Computed values

DFT-HSE06 predicts that Bf-titanium monoboride(100) surface (thickness t = 8.1 Å) has a D(E) averaged from about 0.2 eV below to about 0.2 eV above E_F of 0.370 states/eV per atom.
WC gives RhGe4(10-10) surface [P3121] (thickness t = 8.9 Å) a D(E) averaged from about 0.2 eV below to about 0.2 eV above E_F of 0.335 states/eV per atom.
DFT-PBEsol predicts that Sc4Rh2Ga(0001) surface [R-3m] (thickness t = 14.5 Å) has a D(E) averaged from about 0.2 eV below to about 0.2 eV above E_F of 0.649 states/eV per atom.
DFT (LDA) predicts that a (110) slab of CrAl (roughly 11 Å in thickness, outermost Al sites occupied by In) (remark: doubtful) has a D(E) averaged from about 0.2 eV below to about 0.2 eV above E_F of 0.825 states/eV per atom, a spin polarisation of the electronic states near the Fermi level of 1.24 % and a maximum atom-resolved spin moment of 2.236 Bohr magnetons.